* Co9 Nb1 Ta2 (#166): DFT-PBEsol volume 11.5 Å3/atom
* Cd4 Hg1 S2 Se3(11-20) surface (#160), 8.5 Å film: DFT-PBEsol IP 5.70 eV
* Zr2Co3Si4 (Cmce), (110) surface, 4.8 Å film: r2SCAN+rVV10 (remark: doubtful: it includes the strain energy of another functional's geometry) γ_surf 2.56 J/m2
* Rb3K2CuSb2 (R-3m): M06-SX theoretical widest gap in the density of states around EF 1.582 eV, theoretical energy gap between occupied and unoccupied states 1.582 eV